Computed values

Within optB88-vdW//rev-vdW-DF2, SiH₂OH(a) → SiH₂(a) + OH(a) on the ruthenium (101̄5) surface (remark: not checked against measurements; a bond is so stretched that an adsorbate may be little more than its pieces) is found to have a reaction energy with each species adsorbed separately of -0.02 eV.

The reaction O-H* + hexyne → O-(hexyne·H)* (hexyne = 3-hexyne) on a-SiO₂ with a surface OH coverage of 4.1 per nm² (1.45 nm² cell) was studied in rev-vdW-DF2//r2SCAN+rVV10 (remark: not checked against measurements; one patch of a glass that a learned potential made; the slab has a lower form), where its ΔEr for forming the adsorbed products from the non-interacting reactants, with the surface annealed equals -1.47 eV.

The reaction Si-O + HCl → Si-Cl + H-O of one molecule with one Si-O bond in organosilicate glass (SiCOH) with two methyl groups to three Si (modelled as Si27C18O45H54) (at one 1.65 Å bond picked for a low transition state, with the attacked Si bonded to 3 O and 1 C, and the leaving O to 2 Si at an angle of 127° to the bond) was studied in PBE0-D3(BJ) on r2SCAN+rVV10 geometries (remark: the same calculation in r2SCAN+rVV10 missed its lab check on reaction energies; the glass is a bond-switching model), where its ΔrE relative to the infinitely separated molecule and glass, negative if exoergic equals 0.02 eV.

NH* → H* + N* on NH-precovered Mo(110) (12.5 NH/nm²) (1.12 nm² cell) was studied in optB88-vdW//rev-vdW-DF2 (remark: not checked against measurements; the layer rearranges into a higher form than its reference, and a lower one may exist), where its reaction energy with each species adsorbed separately equals -0.15 eV.

TiI₂* dissociation to TiI* + I* on the TiN(100) surface exposing both N and Ti was studied in RPBE//rev-vdW-DF2 (remark: this method puts whole depositions too far uphill), where its reaction energy with each species adsorbed separately equals 0.99 eV.

Within rev-vdW-DF2//r2SCAN+rVV10, the reaction [C4H9S]* + Ru(EtCp)2 → EtCp* + [C4H9S]Ru(EtCp) (Ru(EtCp)2 = bis(ethylcyclopentadienyl)ruthenium) at a full inhibitor layer of butanethiol (bound by BuSH + OH* → C4H9S* + H2O; 3.1 per nm²), less one molecule per cell, on a-Ta₂O₅ with a surface OH coverage of 4.7 per nm² (1.27 nm² cell) (remark: not checked against measurements; one patch of a glass that a learned potential made; the slab has a lower form) is found to have a ΔE_rxn (separated reactants → separated products) of 1.36 eV.

Within rev-vdW-DF2//r2SCAN+rVV10, the reaction In(CH3)3(g) → In(CH3)2* + CH3* (dissociative adsorption) at the two atoms of one dimer (bare Si and bare Si) on otherwise Cl-covered Si(001)-2×1 (2.36 nm² cell) (remark: not checked against measurements) is found to have a reaction energy ΔE (separated reactants → product) of -3.29 eV.

the step Rh(CH₂CHCH₂)* + O* ⟶ CH₂CH(CH₂)O* + Rh* on the Rh(211) slab was studied in rev-vdW-DF2 (remark: this method puts whole depositions too far uphill), where its reaction energy with each species adsorbed separately equals 1.27 eV.

The reaction [CH3O3S]* + HfCp(NMe2)3 → NMe2* + [CH3O3S]Hf(C5H5)(NMe2)2 (HfCp(NMe2)3 = (cyclopentadienyl)tris(dimethylamido)hafnium) at a full inhibitor layer of methanesulfonic acid (bound by MeSO3H + NH2* → CH3SO3* + NH3; 3.4 per nm²), less one molecule per cell, on NH₂/NH-terminated amorphous Si₃N₄ (4.3 NH₂/nm², 4.3 NH/nm²) (1.16 nm² cell) was studied in r2SCAN+rVV10 (remark: not checked against measurements; its edge-sharing tetrahedra may be unusually reactive; one patch of a glass that a learned potential made; the slab has a lower form), where its energy of the adsorbed products relative to the separated reactants equals -1.08 eV and its ΔE_rxn (separated reactants → separated products) equals -0.44 eV.